Simulation summary

r²SCAN run on Ti substituting for Si at the metastable form of the coincidence interface of C54 TiSi2(001) with N-terminated TiN(111), one antisite atom in 1.38 nm², cells matched 7:19 at the surfaces, in-plane twist 4.2°, TiN strains -3.1% and -3.6%, abc setting ordered shortest to longest (remark: not checked against measurements; an idealized interface, with no sites tried inside the TiN; the clean interface may be only metastable; the fracture surfaces are metastable; the host has moments that may be an artifact; the conductor would break within itself first) finished: free-surface segregation energy from a substitutional site in bulk TiSi2 (negative if bound) (antisite atom on the TiN fracture surface) = -5.50 eV
r²SCAN run on B substituting for Si at the coincidence interface of C54 TiSi2(001) with Si-terminated 3C-SiC(111), interfacial area of 0.59 nm² per solute, 3:7 surface-cell matching, rotated 10.7°, strains of 1.6% and 1% applied to SiC, a the shortest and c the longest lattice axis (remark: not checked against measurements; an idealized interface, with no sites tried inside the SiC) finished: free-surface segregation energy from a substitutional site in bulk TiSi₂ (negative if bound), solute on the TiSi₂ fracture surface = -1.91 eV